First-principles data

bare copper(111), inhibitor layer of octylphosphonic acid (bound by OctPO3H2 → PC8H18O3* + ½ H2), lateral cell area 1.48 nm², 0.7 molecules per square nanometre by r²SCAN+rVV10 → mean length of the O-Cu bonds to the surface 2.07 Å, mean Bader charge of a molecule's largest adsorbed fragment -0.74 e, change in the cell's dipole moment from the uninhibited surface (positive if its positive end points outward) 0.50 e Å